According to r²SCAN, a missing Al atom paired with a substitutional Sc impurity at the Al site (VAl–ScAl) in Al1 N1 (M_tot = 2 μ_B at q = -1, M_tot = 1 μ_B at q = -2) (remark: such values missed their lab check) has a PL FWHM (0 K, electron capture, initial charge -1) of 0.43 eV and a luminescence band width at 0 K for capture of a hole by the defect with charge -2 of 0.45 eV.